[optB88-vdW//rev-vdW-DF2] [Al(CH₃CH(CH₂)CH₃)2(Me-amd)] adsorbed on a (110)-oriented NiAl substrate with a mixed Al/Ni terminating layer, Me-amd: N,N'-dimethylacetamidinate (remark: the same calculation in rev-vdW-DF2 missed its lab check): adsorption energy (negative if bound) = -1.66 eV, formation energy (against Al(s), CH4(g), NH3(g) and H2(g)) = 6.44 eV
[ωB97M-V//ωB97X-D3(BJ)] gas-phase ligand-exchange reaction MoCl₅ + Si₂H₆ → MoHCl₄ + SiH₃SiH₂Cl (remark: not checked against measurements): reaction enthalpy at 298 K = -40.0 kJ/mol, Gibbs energy of reaction at 100 °C and 1 bar = -50.5 kJ/mol, Gibbs energy of reaction at 200 °C and 1 bar = -52.9 kJ/mol, Gibbs energy of reaction at 300 °C and 1 bar = -55.1 kJ/mol, Gibbs energy of reaction at 400 °C and 1 bar = -57.2 kJ/mol
[r2SCAN+rVV10] freestanding rutile-type GeO₂ (P42/mnm) nanosheet with (100) faces and a thickness of 10 cation layers, nothing adsorbed on either face (remark: not checked against measurements): surface energy (mean of both faces) = 1.48 J/m², energy relative to the bulk rutile (P42/mnm) phase = 233.3 meV per cation, magnitude of the difference between its faces' vacuum levels = 0.00 eV
[DFT-HSE06] NiAs-type NiBi [P63/mmc], r2SCAN structure: ballistic conductance per area (across the (0001) plane) = 0.777 ×10¹⁵ S/m², ballistic conductance per area (across the (10-10) plane) = 0.810 ×10¹⁵ S/m², ballistic conductance per area (across the (11-20) plane) = 0.834 ×10¹⁵ S/m², ballistic conductance per area (across the (10-11) plane) = 0.787 ×10¹⁵ S/m²
[DFT-HSE06] beta-Si₃N₄ [#176], Sr-on-Si substitution (remark: a charge may not be stable): emission width at 300 K (electron capture at charge -1) = 0.74 eV
[transition-state theory on optB88-vdW//r2SCAN+rVV10] bare W(110), reaction HfCpCl3 → C5H4Cl3Hf* + H* (by C-H scission; HfCpCl3 = trichloro(cyclopentadienyl)hafnium) at a full inhibitor layer of acetylacetone (enol) (bound by Hacac → C5H7O2* + ½ H2; 2.7 per nm²), 1.48 nm² cell, gas at 10 Pa (remark: not checked against measurements; assumes that the H is carried off; with estimated vibrations): log10 of the net rate per site in s⁻¹, ignoring competing reactions (150 °C) = -32.0, log10 of the net rate per site in s⁻¹, ignoring competing reactions (250 °C) = -26.2, log10 of the net rate per site in s⁻¹, ignoring competing reactions (350 °C) = -22.3
[HSE06 on r2SCAN geometries] amorphous In-Ga-Zn-O (In:Ga:Zn = 1:2:1), O atom (bonded to 3 In and 1 Zn; 2.90 Å from the defect) at an O vacancy holding one H (charge +1; as H on metal; the missing O was bonded to 3 In and 1 Ga; nearest metals In at 1.9 Å, In at 2.5 Å, In at 2.6 Å, Ga at 2.7 Å and Zn at 3.0 Å) (remark: such values missed their lab check; a learned potential made the glass; includes a lasting rearrangement of the glass): quadrupole coupling C_Q of ¹⁷O = 2.87 MHz
[ωB97M-V//ωB97X-D3(BJ)] gaseous Sb(NH2)2, name: diamidoantimony: change in the cation's energy on relaxing from the neutral's geometry = -0.55 eV, change in the anion's energy on relaxing from the neutral's geometry = -0.58 eV
[RPBE] regular Si-O bond near the interface of HfO2/SiO2 on Si(001), 1.7 Å into the amorphous SiO2 from interface 1, the upper (001) face of Si against SiO2, total charge 0, reaction: among the atoms of Si-O + H2O, a step that breaks Hf-O and O-H and forms O-H and Si-O (remark: one path at one site in one model; a more direct path may be much lower; not checked against measurements): energy of the transition state relative to the neutral site alone and H2O in the gas = 1.81 eV
[B3LYP-D4/C-PCM with 12 explicit outer waters] [Ga(CHN₄)(H₂O)₅]²⁺ dissolved in water, octahedral, singlet, ligand bound by 1 ring N; ligand, in any protonation state: tetrazolate: mean bond length from Ga to the ligand's ring N = 2.033 Å, mean bond length from Ga to water = 2.009 Å, number of hydrogen bonds donated to the outer waters = 10, number of hydrogen bonds accepted from the outer waters = 2
[r2SCAN-D4/SMD//B3LYP-D4 with 12 explicit outer waters] aqueous-phase ligand substitution [Sr(H₂O)₉]²⁺ + C₄H₄O₆²⁻ → [Sr(C₄H₄O₆)(H₂O)₆] + 3 H₂O, ligand, in any protonation state: L-tartrate (remark: the same calculation in ωB97M-V/SMD missed its lab check; the method's mean absolute error on like measurements is 1.9 log units): log10 of the binding constant at 25 °C = 0.5
[ωB97M-V//ωB97X-D3(BJ)] gaseous CF2ClBr, name: bromochlorodifluoromethane: root-mean-square radius of the extra electron's orbital in the relaxed anion = 2.0 Å
[ωB97M-V//ωB97X-D3(BJ)] gas-phase DI process e⁻ + WO(OH) → 2e⁻ + WO⁺ + OH (remark: not checked against measurements): thermochemical threshold energy at 0 K = 12.84 eV
[PBE0-D3(BJ)//ωB97X-D3(BJ)] the gas-phase dissociative electron attachment e⁻ + Al(nPr)Cl → AlCl⁻ + nPr (remark: not checked against measurements): thermochemical threshold energy at 0 K = 1.10 eV
[HSE06 + Boltzmann transport with a constant relaxation time] Ni3Ti-type HfPt₃, cell and coordinates from the r²SCAN meta-GGA (remark: the same calculation in r2SCAN missed its lab check on Hall coefficients for a constant mean free path; a component's sign depends on the scattering that is assumed): ordinary weak-field Hall coefficient at 295 K (negative if electron-like) (field along a) = 21.7 ×10⁻¹⁰ m³/C, ordinary weak-field Hall coefficient at 295 K (negative if electron-like) (field along c) = 94.3 ×10⁻¹⁰ m³/C, ordinary weak-field Hall coefficient at 295 K (negative if electron-like) (averaged over directions) = 45.9 ×10⁻¹⁰ m³/C
[r2SCAN+rVV10//rev-vdW-DF2] elementary step NH₂* + O* → NH* + OH* on Ir(111) (remark: not checked against measurements): reaction energy (each species adsorbed separately) = 0.04 eV
[DFT-r2SCAN] a Ge dangling bond (backed by three Ge) near the interface of GeO2 on Ge(001), 0.9 Å into the Ge from interface 1, total charge -1, reaction: Ge-H + H in a bond of the channel → bare Ge + H2 (remark: one path at one site in one model; the bonds that change differ from those named; only H's modes are counted; not checked against measurements): zero-point correction to the forward barrier (with hydrogen) = -0.096 eV, zero-point correction to the forward barrier (with deuterium) = -0.068 eV, zero-point correction to the reverse barrier (with hydrogen) = -0.055 eV, zero-point correction to the reverse barrier (with deuterium) = -0.039 eV, zero-point correction to the reaction energy (with hydrogen) = -0.041 eV, zero-point correction to the reaction energy (with deuterium) = -0.029 eV
[HISS] C at an interstitial site near the interface between (112̄0)-oriented 4H-SiC and its SiO₂ overlayer, 0.9 Å into the amorphous SiO2 from interface 1, bonded to 1 C + 1 O at charge +2, bonded to 1 O at charge -2, Fermi level at the VBM of 4H-SiC, against graphite (remark: one site in one model; includes a wider rearrangement of the stack; not checked against measurements): formation energy (charge +1) = 1.12 eV
[RPBE] an N dangling bond (backed by two Si) near the interface of Si3N4 on Si(001), 1.6 Å into the amorphous Si3N4 from interface 1, total charge 0, reaction: N• + H2 → N-H + H (remark: one path at one site in one model; the bonds that change differ from those named; not checked against measurements): forward barrier = 1.19 eV, reverse barrier = 0.58 eV, reaction energy (final less initial state) = 0.61 eV
[ωB97M-V//ωB97X-D3(BJ)] gaseous RhBr4, name: rhodium tetrabromide: electronic energy of the quartet relative to the doublet = 0.47 eV
[r2SCAN+rVV10] MoO₂Cl₂ on clean Al(111), intact molecule, surface coverage 0.91 nm^-2 (remark: partly dissociated, with a bond stretched by over 18%; at best metastable, as a reacted form is lower in r2SCAN+rVV10): deformation energy of the surface = 0.85 eV, deformation energy of the adsorbate = 5.74 eV, interaction energy of the deformed adsorbate and surface = -8.90 eV, nonlocal dispersion term of the adsorption energy = -0.42 eV, zero-point energy change on adsorption = 0.00 eV, highest harmonic wavenumber of the adsorbate = 693 cm-1
[ωB97M-V/SMD//B3LYP-D4] first transition state in the aqueous cleavage of the Ge-N bond of Ge(OH)3-NHGe(OH)3 (a cluster model of the oxidised surface of a nitride of Ge) by acid hydrolysis with H3O⁺, 3 further explicit waters, etchant at 1 mol/L, associative path; at this point: Ge-O forms: Ge-N Wiberg bond order (bond to the leaving group) = 0.58, intrinsic atomic orbital charge on the central Ge = 1.75 e, intrinsic atomic orbital charge on the leaving N = -0.89 e, Ge-O Wiberg bond order (forming bond) = 0.09
[PBEsol on r2SCAN+rVV10 geometries] a shorted capacitor of polar (Pca21) Hf0.5Zr0.5O2 (001) between Ir(111) electrodes, 8 cation planes thick, ordered alloy, fcc Ir strained to fit the film, abrupt single-domain model, polarization counted from cubic fluorite (remark: not checked against measurements; the electrode is strained by up to 6.7%): out-of-plane electric field in the film (negative if it opposes the polarization) = 0.6 MV/cm
[DFT-PBEsol] Cl substituting for Si at the coincidence interface of tetragonal MoSi2(110) with Si-terminated 3C-SiC(111), 1 solute per 0.71 nm², 4:9 surface unit cell match, twist angle 0.1°, SiC strain -2% and -2.3% (remark: not checked against measurements; an idealized interface, with no sites tried inside the SiC): segregation energy from a substitutional site in bulk MoSi2 (negative if bound) (most stable site) = -2.77 eV